{"compound": "a-SiO2 slab with 4.1 surface OH per nm²", "system": "reaction O-H* + Hf(NMe2)4 → O-Hf(NMe2)3* + HNMe2 (Hf(NMe2)4 = tetrakis(dimethylamido)hafnium) at a full inhibitor layer of butyl(dimethylamino)dimethylsilane (bound by SiMe2(nBu)(NMe2) + H* → SiC6H15* + C2H7N; 2.1 per nm²), less one molecule per cell,, in-plane cell area 1.45 nm², pressure of the gas 10 Pa", "method": "transition-state theory on r²SCAN+rVV10", "remark": "not checked against measurements; from a constrained structure, not a true saddle; one patch of a glass that a learned potential made; the slab has a lower form; with estimated vibrations", "log10 of net reaction events per site per second at 150 °C, disregarding competing reactions": 4.1, "log10 of net reaction events per site per second at 250 °C, disregarding competing reactions": 3.5, "log10 of net reaction events per site per second at 350 °C, disregarding competing reactions": 2.3}
{"compound": "a-Si3N4 with 4.3 NH2/nm² and 4.3 NH/nm²", "system": "reaction N-H* + MoOF4 → N-MoOF3* + HF, in-plane cell area 1.16 nm², pressure of the gas 10 Pa", "method": "transition-state theory on r²SCAN+rVV10", "remark": "this method missed its lab check on sticking probabilities; an electron probably moves on adsorption; its edge-sharing tetrahedra may be unusually reactive; one patch of a glass that a learned potential made; the slab has a lower form; with estimated vibrations", "log10 of net reaction events per site per second at 150 °C, disregarding competing reactions": 3.3, "log10 of net reaction events per site per second at 250 °C, disregarding competing reactions": 4.2, "log10 of net reaction events per site per second at 350 °C, disregarding competing reactions": 4.2, "log10 of net reaction events per site per second at 450 °C, disregarding competing reactions": 4.1}